compound  case  functional  remark  core-level Cu 2p3/2 binding energy (from the Fermi level, calibrated to one measured line) [eV]  core-level Cu 2p3/2 binding-energy shift (relative to the substrate's own line) [eV]
bare Cu(111)  surface Cu atom (bonded to 9 Cu, and to C of the adsorbate; 0.1 Å above the adsorbate-free surface's top heavy atom; one of 2 alike) beside intact adsorbed tricarbonyl(1,3-cyclohexadiene)ruthenium, coverage 1.14 per nm²  RPBE ΔSCF on r2SCAN+rVV10 geometries  its lab check passed, but had no case like this; at best metastable, as a reacted form is lower  933.27  0.46